bare Ru(0001) versus methylated amorphous SiO2 (a model of SiOCH), with 2.8 Si-CH3 and 1.4 OH per nm², initial uptake of tricarbonyl(1,3-cyclohexadiene)ruthenium after the inhibitor acetic acid (100 Pa; a layer with a one-molecule gap in each cell wherever it stays, which leaves SiOCH with none), precursor gas at 10 Pa / transition-state theory on optB88-vdW//r2SCAN+rVV10 (no better than guessing on published processes) (remark: r2SCAN+rVV10 missed its lab check on sticking probabilities; first steps on ideal surfaces, not a film's selectivity; one patch of a glass that a learned potential made; the limits are for a further step that takes 1 s or no time; the slab may have a lower form; this approach missed its lab check on selectivity; uptake on Ru(0001) is rough) / lower limit of log10 of the uptake rate on Ru(0001) over that on SiOCH (150 °C): -10.6 / lower limit of log10 of the uptake rate on Ru(0001) over that on SiOCH (250 °C): -8.8 / lower limit of log10 of the uptake rate on Ru(0001) over that on SiOCH (350 °C): -7.6 / upper limit of log10 of the uptake rate on Ru(0001) over that on SiOCH (150 °C): -9.0 / upper limit of log10 of the uptake rate on Ru(0001) over that on SiOCH (250 °C): -6.9 / upper limit of log10 of the uptake rate on Ru(0001) over that on SiOCH (350 °C): -6.2